Calculations on Ti4TaWAl6 (space group C2/m) with PBEsol yield a lowest ω_opt(Γ) (< 0 if imaginary) of 64.48 cm⁻¹.
Calculations on cubic CsRbNaAlH6 (space group F-43m) (+1% (001) biaxial strain, out-of-plane dimension fixed) with r2SCAN yield a lowest ω_opt(Γ) (< 0 if imaginary) of 82.95 cm⁻¹, a ⟨ε_∞⟩ of 3.260, an orientationally averaged refractive index in the long-wavelength limit of 1.806 and a birefringence (n_e − n_o) of -0.003.
With r²SCAN+D3(BJ), we obtain for Sn4GeS4Se6 (space group P3m1) a lowest ω_opt(Γ) (< 0 if imaginary) of 13.12 cm⁻¹.
Calculations on cubic ordered CaSi0.5Ge0.5O3 (space group Fm-3m) (in the Sr2SiGeO6 lattice) with PBEsol yield a lowest ω_opt(Γ) (< 0 if imaginary) of -185.9 cm⁻¹, a ⟨ε_∞⟩ of 4.232, an orientationally averaged refractive index in the long-wavelength limit of 2.057 and a birefringence (n_e − n_o) of 0.000.
Calculations on Rb3BAs2 (space group C2/c) (at 1.5 GPa) with PBEsol yield a lowest ω_opt(Γ) (< 0 if imaginary) of 46.01 cm⁻¹.
With r2SCAN, we obtain for tetragonal YCuTl5 (space group P4/mmm) (in the YCuIn5 lattice) a lowest ω_opt(Γ) (< 0 if imaginary) of 47.71 cm⁻¹.
Calculations on rhombohedral IrPdO2 (space group R-3m) with PBEsol yield a lowest ω_opt(Γ) (< 0 if imaginary) of 136.3 cm⁻¹, a basal-plane resistivity due to electron-phonon scattering at 300 K of 14.45 uOhm cm, a phonon contribution to the c-axis resistivity at 300 K of 330.9 uOhm cm, an electron-phonon interaction constant lambda of 0.148 and an electron mean free path at 300 K of 12.82 nm.
Calculations on rhombohedral Y6NbS12 (space group R-3) with PBEsol yield a lowest ω_opt(Γ) (< 0 if imaginary) of 17.43 cm⁻¹.